Relaxed structures from a DFT study of interstitial F at the coincidence interface of C54 TiSi2(001) with two sheets of graphene

They can include metastable forms and reference structures, such as a clean host or a free molecule. Learned potentials proposed many of the starting structures, and made any amorphous part.

A slab (C48FSi42Ti21), relaxed in r2SCAN+rVV10 with the first 33 atoms held:
112
Lattice="7.103 4.1253 0 -7.1453 4.1253 0 0 0 32.85" pbc="T T F"
C 0.373 1.12 9.804
C -0.817 1.809 9.791
C 1.558 1.809 9.846
C -0.826 3.184 9.804
C 1.55 3.184 9.85
C 3.924 3.184 9.816
C -2.015 3.872 9.819
C 0.36 3.873 9.82
C 2.735 3.872 9.849
C 5.109 3.873 9.774
C -2.023 5.246 9.799
C 0.351 5.247 9.805
C 5.1 5.247 9.793
C -3.213 5.934 9.832
C -0.837 5.934 9.768
C -0.845 7.309 9.757
C 0.34 7.997 9.791
C -3.199 3.184 9.867
C -4.39 3.873 9.879
C -4.398 5.246 9.863
C 2.726 5.246 9.866
C 1.536 5.935 9.852
C 3.912 5.934 9.851
C 1.527 7.309 9.851
Ti 0.351 2.51 13.166
Si -1.908 3.836 13.214
Si 2.838 3.839 13.213
Si -4.543 5.298 13.215
Si 0.211 5.307 13.21
Si 4.976 5.291 13.208
Ti -2.051 6.631 13.166
Ti 2.7 6.632 13.16
Si 0.426 7.975 13.204
C -0.753 0.448 6.474
C -3.136 1.823 6.501
C -0.761 1.823 6.482
C 1.613 1.823 6.503
C -4.326 2.511 6.511
C -1.951 2.511 6.491
C 0.424 2.511 6.492
C 2.798 2.511 6.504
C -6.709 3.885 6.483
C -4.334 3.885 6.512
C -1.959 3.885 6.493
C 0.415 3.885 6.492
C 2.79 3.885 6.503
C 5.165 3.885 6.476
C -5.524 4.574 6.502
C -3.149 4.574 6.504
C -0.774 4.574 6.483
C 1.601 4.574 6.501
C 3.975 4.573 6.493
C -3.157 5.948 6.497
C -0.782 5.948 6.476
C 1.592 5.948 6.501
C -1.972 6.636 6.478
C 0.403 6.636 6.483
Si 1.554 1.842 15.323
Si -0.859 3.172 15.323
Si 3.89 3.173 15.323
Ti -3.225 4.569 15.276
Ti 1.525 4.573 15.277
Ti 6.274 4.569 15.286
Si -0.84 5.968 15.323
Si 3.911 5.966 15.317
Si 1.49 7.3 15.317
Si -0.799 1.829 17.447
Si -3.255 3.187 17.445
Si 1.496 3.189 17.445
Ti -5.6 4.57 17.444
Ti -0.849 4.57 17.445
Ti 3.9 4.571 17.445
Si -3.195 5.95 17.446
Si 1.557 5.956 17.448
Si -0.901 7.311 17.452
Si 0.325 1.115 19.567
Ti -2.027 2.504 19.565
Ti 2.724 2.511 19.564
Si -4.379 3.898 19.565
Si 0.372 3.9 19.566
Si 5.121 3.904 19.573
Si -2.069 5.242 19.566
Si 2.678 5.237 19.572
Ti 0.327 6.632 19.573
Ti 0.349 2.507 21.687
Si -6.769 3.914 21.691
Si -2.008 3.903 21.673
Si 2.755 3.911 21.705
Si -4.44 5.237 21.672
Si 0.321 5.226 21.691
Si 5.046 5.229 21.706
Ti -2.054 6.634 21.694
Ti 2.708 6.631 21.694
Si 1.572 1.821 23.799
Si -0.875 3.194 23.799
Ti -3.224 4.57 23.808
Si -0.831 5.946 23.802
Si 1.486 7.319 23.802
Si 3.883 3.183 23.859
Ti 1.53 4.567 23.875
Ti 6.27 4.573 23.875
Si 3.917 5.957 23.859
Si -0.825 1.988 25.913
Si 1.522 3.026 25.913
Si 1.552 6.11 25.91
Si -0.897 7.156 25.91
Si -3.232 3.216 25.969
Ti -5.603 4.565 25.954
Ti -0.844 4.576 25.954
Si -3.213 5.923 25.97
Ti 3.901 4.57 26.159
F 3.899 4.57 27.957

A slab (C48Si42Ti21), relaxed in r2SCAN+rVV10 with the first 33 atoms held:
111
Lattice="7.103 4.1253 0 -7.1453 4.1253 0 0 0 32.85" pbc="T T F"
C 0.373 1.12 9.804
C -0.817 1.809 9.791
C 1.558 1.809 9.846
C -0.826 3.184 9.804
C 1.55 3.184 9.85
C 3.924 3.184 9.816
C -2.015 3.872 9.819
C 0.36 3.873 9.82
C 2.735 3.872 9.849
C 5.109 3.873 9.774
C -2.023 5.246 9.799
C 0.351 5.247 9.805
C 5.1 5.247 9.793
C -3.213 5.934 9.832
C -0.837 5.934 9.768
C -0.845 7.309 9.757
C 0.34 7.997 9.791
C -3.199 3.184 9.867
C -4.39 3.873 9.879
C -4.398 5.246 9.863
C 2.726 5.246 9.866
C 1.536 5.935 9.852
C 3.912 5.934 9.851
C 1.527 7.309 9.851
Ti 0.351 2.51 13.166
Si -1.908 3.836 13.214
Si 2.838 3.839 13.213
Si -4.543 5.298 13.215
Si 0.211 5.307 13.21
Si 4.976 5.291 13.208
Ti -2.051 6.631 13.166
Ti 2.7 6.632 13.16
Si 0.426 7.975 13.204
C -0.774 1.778 6.48
C 1.6 1.778 6.499
C -1.964 2.466 6.489
C 0.41 2.466 6.489
C 2.785 2.466 6.501
C -4.347 3.841 6.508
C -1.972 3.841 6.49
C 0.402 3.841 6.489
C 2.777 3.841 6.5
C 5.152 3.841 6.475
C -5.537 4.529 6.498
C -3.162 4.529 6.5
C -0.787 4.529 6.481
C 1.587 4.529 6.498
C 3.962 4.529 6.491
C 6.337 4.529 6.473
C -3.17 5.903 6.494
C -0.796 5.903 6.474
C 1.579 5.903 6.498
C 3.954 5.903 6.498
C -1.985 6.592 6.476
C 0.389 6.592 6.481
C 2.764 6.592 6.507
C 0.381 7.966 6.481
Si 1.555 1.843 15.325
Si -0.86 3.171 15.325
Si 3.89 3.173 15.324
Ti -3.225 4.569 15.277
Ti 1.525 4.572 15.276
Ti 6.274 4.57 15.286
Si -0.84 5.968 15.324
Si 3.911 5.966 15.318
Si 1.49 7.3 15.317
Si -0.799 1.828 17.45
Si -3.256 3.186 17.445
Si 1.495 3.189 17.447
Ti -5.6 4.569 17.446
Ti -0.85 4.57 17.447
Ti 3.9 4.571 17.446
Si -3.194 5.951 17.447
Si 1.556 5.955 17.445
Si -0.901 7.312 17.45
Si 0.326 1.114 19.569
Ti -2.027 2.508 19.568
Ti 2.723 2.507 19.568
Si -4.378 3.901 19.568
Si 0.371 3.901 19.569
Si 5.12 3.901 19.569
Si -2.07 5.239 19.569
Si 2.679 5.239 19.568
Ti 0.328 6.632 19.568
Ti 0.349 2.507 21.689
Si -6.756 3.911 21.691
Si -2.006 3.911 21.692
Si 2.743 3.911 21.691
Si -4.442 5.229 21.691
Si 0.308 5.229 21.692
Si 5.058 5.229 21.691
Ti -2.047 6.633 21.689
Ti 2.702 6.633 21.689
Si 1.57 1.834 23.818
Si -0.872 3.181 23.819
Si 3.877 3.182 23.817
Si -0.826 5.959 23.818
Si 3.924 5.958 23.817
Si 1.481 7.307 23.818
Ti -3.224 4.57 23.856
Ti 1.525 4.57 23.855
Ti 6.275 4.57 23.855
Si -0.81 1.917 25.952
Si -3.24 3.094 25.951
Si 1.509 3.097 25.952
Ti -5.598 4.57 25.957
Ti -0.849 4.57 25.957
Ti 3.901 4.57 25.958
Si -3.207 6.046 25.951
Si 1.542 6.043 25.951
Si -0.887 7.223 25.952
